Computed values

Within SevenNet-0 (machine-learned potential), Ba2Pd6AlSb in R-3m is found to have a C44 of 18.48 GPa, a Poisson's ratio ν_H in the Hill approximation of 0.380, a polycrystalline longitudinal elastic wave velocity v_l of 3.763 km s⁻¹, a transverse sound velocity v_t of the polycrystalline aggregate of 1.655 km s⁻¹ and a θ_D from elastic constants of 192.9 K. The (11-20) face of BaGa in P6_3/mmc (film thickness 11.2 Å) was studied in HSEsol, where its calculated energy band gap equals 0.0 eV.